DFT results

Compound & Symmetry & Method & Remark & net spin moment [Bohr magnetons per atom] \\
\hline
Ag40Au15Hg & P1 & DFT-r2SCAN & - & 0.00 \\
Fe3GaSi2 & #191 & DFT-PBEsol & - & 0.00 \\
Ti5ON4 & #71 & DFT-r2SCAN & - & 0.00 \\
Rb3Nb(O2)4 & I-42m & DFT-HSE06 & - & 0.00 \\
half-Heusler LaPtBi & #216 & r²SCAN+rVV10 & - & 0.00 \\
MgZn7Ga16Ge8N32 & #121 & r²SCANh & - & 0.00 \\
BaGdO3 & #167 & DFT-HSE06 & the magnetic order is undecided & 1.20 \\
RbLiCl2 & Cmcm & DFT-r2SCAN & - & 0.00 \\
rhombohedral Bi2Te3 & #166 & r²SCAN+rVV10 & - & 0.00 \\
Sc2GeTe & #160 & r²SCAN+rVV10 & - & 0.00 \\
KLiTe & #129 & DFT-r2SCAN & - & 0.00 \\
In7ZrV8O32 & #12 & DFT-PBEsol & - & 0.02 \\
SrIr2Ge2 & #139 & DFT-r2SCAN & - & 0.00 \\
LaIn17Al6O36 & #1 & DFT-r2SCAN & - & 0.00 \\
γ-TiAl & - & revTPSS & - & 0.00 \\
MnCu3Si8P12 & #1 & DFT-r2SCAN & the magnetic order is undecided & 0.18 \\
MgSb2O4 & P42/mbc & DFT-r2SCAN & - & 0.00 \\
Cu6AlGe & #25 & DFT-r2SCAN & - & 0.00 \\
KNb3O8 & Cmcm & DFT-HSE06 & - & 0.00 \\
Ti5NbO12 & #12 & DFT-r2SCAN & the magnetic order is undecided & 0.05 \\
Cs2S3 & Cmc21 & DFT-HSE06 & - & 0.00 \\
BiIn24As7O56 & #5 & DFT-r2SCAN & - & 0.00 \\
La2NiSb2 & #194 & r²SCAN+rVV10 & - & 0.00 \\
Sc6Ir2O & P21/c & DFT-r2SCAN & - & 0.00 \\
chalcopyrite ZnGeP2 & - & r²SCAN+rVV10 & - & 0.00 \\
Ag8PdGa7O16 & #12 & DFT-HSE06 & - & 0.00 \\
ScZrGe4 & #38 & DFT-r2SCAN & - & 0.00 \\
TiCo4Be3 & #123 & DFT-r2SCAN & - & 0.00 \\
YZr5N4 & #12 & DFT-PBEsol & - & 0.00 \\
Ti2CP & P63/mmc & DFT-r2SCAN & - & 0.00 \\
GdRhTe & #216 & DFT-r2SCAN & - & 2.33 \\
Sr16Y7Bi8SiO48 & P-1 & r²SCANh & - & 0.00 \\